MoP (#187), interstitial N (N_i), most favorable site, N coordination: 1 P + 3 Mo, host P off-lattice by DFT-r2SCAN -> smallest ħω of the three localized N modes in a rigid host lattice 73 meV, second-lowest of the three local vibrational mode energies of N (host atoms fixed) 73 meV, highest N vibrational frequency ħω in the rigid-lattice approximation 115 meV
gaseous VEt4⁻, triplet, anion of: tetraethylvanadium by ωB97X-D3(BJ) -> V–C distance (center to ligand) 2.112 Å, smallest C–V–C bond angle 109 deg, ∠(C–V–C)_max 110 deg
gaseous Cu(dmae)2, name: bis(2-dimethylaminoethoxo)copper by binary-encounter-Bethe (BEB) theory on G0W0 levels//ωB97X-D3(BJ) (remark: not checked against measurements) -> total electron impact ionisation cross-section at 50 eV 32.2 Å², total electron impact ionisation cross-section at 70 eV 34.9 Å², total electron impact ionisation cross-section at 100 eV 34.9 Å², total electron impact ionisation cross-section at 200 eV 29.1 Å², total electron impact ionisation cross-section at 500 eV 18.0 Å², total electron impact ionisation cross-section at 1000 eV 11.2 Å²
InGaZnO4 (#10), O-Al pair (O_i–Al_Zn), ordered cation arrangement, net magnetization 0 μB (q = +1), 1 μB (q = 0), local-minimum rather than ground-state structure for q = +1 by DFT-HSE06 (remark: a lower electronic state was found; one charge is never the lowest (negative U); such values missed their lab check) -> reorganization energy in charge state +1, from the optimized geometry of charge state 0 2.65 eV
non-crystalline Ga-Zn oxide of metal composition Ga:Zn = 5:1, O atom (bonded to 3 Ga at 1.82 to 2.06 Å), quenched structure 3, no defects by DFT-r2SCAN (remark: such values missed their lab check; a learned potential made the glass) -> ¹⁷O quadrupole coupling constant (C_Q) 5.57 MHz, electric field gradient asymmetry parameter 0.36
SiH3OC(CF3)(CHC(CF3)(O))(ads) on Rh(100) by detailed balance with unit sticking on rev-vdW-DF2 (remark: this method missed its lab check on binding energies; some starts fell apart, so it may be short-lived) -> desorption rate constant at 200 °C, log10(k/s⁻¹) -8.8, desorption rate constant at 300 °C, log10(k/s⁻¹) -3.8, desorption rate constant at 400 °C, log10(k/s⁻¹) -0.4
YAG (Y3Al5O12) (Ia-3d), Sr on Al's site, on the 16a site with 6 O neighbours at a mean 1.92 Å by r2SCAN with HSE06 band edges + a polaron self-interaction correction (remark: a charge may not be stable; the host's gap may be too narrow; the carriers probably lie mostly on the host's atoms; this method missed its lab check) -> (0/-1) defect level above the top of the valence band 1.35 eV, (0/-1) defect level below the bottom of the conduction band 4.90 eV
non-crystalline Ga-Zn oxide of metal composition Ga:Zn = 1:2, O atom (bonded to 2 Ga and 2 Zn; 3.05 Å from the defect) at an O vacancy (charge 0; the missing O was bonded to 1 Ga and 2 Zn; nearest metals Ga at 1.5 Å, Zn at 1.5 Å, Zn at 2.1 Å, Ga at 3.2 Å and Zn at 3.4 Å) by DFT-r2SCAN (remark: not checked against measurements; a learned potential made the glass; with the core hole its sign may differ) -> O 1s binding energy shift in the initial-state approximation, relative to the O mean in the pristine film -0.17 eV, initial-state contribution to the O 1s binding energy shift, referenced to the same atom with no defect present -0.23 eV
V_O–H complex near the Si(001)/HfO2 interface, 6.5 Å deep in a-HfO2 from interface 1 (top (001) surface of Si) by HISS (remark: one site in one model; a lower structure may be missing; the passivant doesn't stay bonded at the defect; its depth differs with its charge; not checked against measurements) -> binding energy of H relative to a free H atom (positive if bound), charge state +2 before and after binding 1.86 eV
rutile SnO2 (#136), O self-interstitial (O_i), μ_tot(q = +1) = 1 μB, μ_tot(q = 0) = 0 μB by DD-r2SCAN (remark: such values missed their lab check) -> classical (Franck-Condon) emission energy for radiative electron capture at charge +1 0.74 eV, vertical valence-band-to-defect transition energy, initial charge +1 3.25 eV
aqueous Ti-O scission with H2SO4 as the etching species (Ti(OH)3-OTi(OH)3 cluster for TiO2), 1 M pre-complexed etchant, +3 explicit H2O, new metal-ligand bond forms first by LC-ωPBE-D3(BJ)/SMD//B3LYP-D4 (remark: this method missed its lab check; no saddle was found, so a constrained structure stands in for it; includes the metal's uptake of water; the metal may hold too few waters; forms with a further bridge, which can be much lower, were left out) -> Gibbs energy of activation Δ‡G for TS1 measured from the isolated reactants (formation of the Ti-O bond, 25 °C) -29.3 kJ/mol
Pca2₁ Hf0.5Zr0.5O2 with Al on 6.25% and Ta on 6.25% of the cation sites, -2% biaxially strained (001) film, disorder represented by a single Hf14Zr14Al2Ta2O64 SQS, concerted polarization flip along the tetragonal pathway by DFT (LDA) (remark: the same calculation in r2SCAN+rVV10 missed its lab check; the tetragonal structure is distorted; real films switch at far lower fields) -> homogeneous-switching coercive field from the path's steepest slope, forward 14.2 MV/cm, intrinsic coercive field from the maximum slope of the switching path, backward 17.3 MV/cm
H-terminated diamond(001)-(2×1), reaction SiH3(g) + H* → SiH4(g) (abstraction by a radical) at a surface C atom, lateral cell area of 1.01 nm² by transition-state theory on HSE06-D3(BJ)//r2SCAN+rVV10 (remark: r2SCAN+rVV10 missed its lab check on barriers) -> log10 of the reaction rate per free site in s⁻¹ from the gas at 1 Torr and 700 °C 1.4, log10 of the reaction rate per free site in s⁻¹ from the gas at 1 Torr and 900 °C 2.0, log10 of the reaction rate per free site in s⁻¹ from the gas at 1 Torr and 1100 °C 2.4
the reaction Rh(CH2CHCH2)(CO)2* → Rh(CH2CHCH)(CO)2* + H* on Si-terminated MnP-type RhSi(011) (axes b < a < c) precovered with 20.2 Rh per nm², 1.58 nm² cell by optB88-vdW//rev-vdW-DF2 (remark: the same calculation in rev-vdW-DF2 missed its lab check on clean surfaces' barriers; an adsorbed state may be short-lived; it may split as it lands; the barrier may be too high, as the path starts above the reactants' lowest state) -> Ea from the adsorbed reactant 0.99 eV
clean amorphous HfO2, surface Hf atom (bonded to 5 O, and to O of the adsorbate; 1.9 Å below the adsorbate-free surface's top heavy atom) beside reacted H2O (split into OH (on Hf) and H (on O)), areal coverage of 0.84 per square nanometer by HSE06 ΔSCF on r2SCAN+rVV10 geometries (remark: its lab check passed, but had no case like this; one small patch, and a learned potential made the glass; other products may be lower; less sure for a transition metal in a compound) -> hafnium 4f7/2 core-electron binding energy shift (ΔCEBE) from the same level in the substrate -0.12 eV
amorphous 2:1:3 indium-gallium-zinc oxide, O vacancy with one H 2.1 Å away (charge 0; as H on metal; the missing O was bonded to 2 In, 1 Ga and 1 Zn; the metals nearest to the vacant site are In at 1.7 Å, In at 1.8 Å, Ga at 2.5 Å, Zn at 2.6 Å and Zn at 3.2 Å) by HSE06 on r2SCAN geometries (remark: not checked against measurements; a learned potential made the glass; this form is never the stable one in HSE06) -> rms width of the whole ESR spectrum from In, Ga and H hyperfine coupling 282.4 mT, rms width of the whole ESR spectrum from In, Ga and H hyperfine coupling with the dominant nucleus omitted 157.7 mT, spin-density participation ratio normalised to a cell of about 160 atoms 0.051
non-crystalline In-Ga oxide of metal composition In:Ga = 2:1, O atom (bonded to 1 In and 2 Ga; 3.03 Å from the defect) at an O vacancy (charge +2; the missing O was bonded to 2 In and 1 Ga; nearest metals Ga at 2.0 Å, In at 2.3 Å, In at 2.6 Å, Ga at 2.9 Å and Ga at 3.7 Å) by LAK on r2SCAN geometries (remark: such values missed their lab check; a learned potential made the glass) -> ¹⁷O quadrupole coupling constant (C_Q) 4.74 MHz
[Fe(C2H8N2)3]3+ in water, octahedral, doublet, ligand bound by 6 amine N; ligand, in any protonation state: ethylenediamine by B3LYP-D4/C-PCM with no outer waters -> r(Fe–N_amine) 2.013 Å
Cu (#225), Mn-Si complex formed by replacing two Cu atoms with one Mn and one Si, supercell of 108 sites, pair distance 2.60 Å, ideal sites 2.53 Å apart, 4 shared host neighbours by DFT-r2SCAN (remark: this method missed its lab check on indium's pairs in Cu and Ag) -> binding energy (positive for attraction) -0.011 eV
isolated Mg adatom on the bare GaN(10-10) surface by transition-state theory on r2SCAN+rVV10 (remark: this method missed its lab check on barriers; a lower site may have been missed; the adatom is metastable, as it's lower once it enters or rearranges the surface; the prefactor is assumed, and may be tenfold off) -> k_hop per path along the easiest direction (T = 25 °C) 5.9e+07 s⁻¹, k_hop per path along the easiest direction (T = 100 °C) 7.6e+08 s⁻¹, k_hop per path along the easiest direction (T = 250 °C) 1.5e+10 s⁻¹, k_hop per path along the easiest direction (T = 400 °C) 8.4e+10 s⁻¹
single Al atom adsorbed at a close-packed step of Ag(100) by r2SCAN+rVV10 -> relative energy of the lower-edge step site (terrace = 0) -0.328 eV
anatase TiO2 (#141), vacancy on the Ti sublattice (VTi), total magnetic moment 1 μB for q = -1 and 0 μB for q = -2, metastable configuration at q = -2 by DFT-HSE06 (remark: one charge is never the lowest (negative U)) -> offset ΔQ of the potential energy curve minima for charge states -1 and -2 2.07 amu^½ Å, maximum ionic displacement between the -1 and -2 charge states 0.17 Å
3C-SiC (F-43m), Ni on Si's site, 3C polytype, charge +1, spin 1/2, about C3v symmetry by DD-PBE0 on HSE06 geometries -> spin population summed over all C atoms 0.41 electrons, spin population summed over all Ni atoms 0.52 electrons, spin population summed over all Si atoms 0.07 electrons
adsorbate-free Pt (111) facet, C atom (in C3H9Si; bonded to 3 H and Si; one of 3 alike) of the adsorbed product of the step SiHMe3 → SiMe3* + H*, areal coverage of 0.94 per square nanometer by r2SCAN ΔSCF on r2SCAN+rVV10 geometries (remark: not checked against measurements; the program warned about the relaxation's electronic state; the product may have lower forms) -> core-level C 1s binding-energy shift (relative to C bonded to 3 H and Si in gaseous SiHMe3, after adding the adsorbate-free surface's work function) -1.26 eV, initial-state part of the C 1s shift (relative to C bonded to 3 H and Si in gaseous SiHMe3, after adding the adsorbate-free surface's work function) 0.84 eV, final-state (screening) part of the C 1s shift (relative to C bonded to 3 H and Si in gaseous SiHMe3, after adding the adsorbate-free surface's work function) -2.10 eV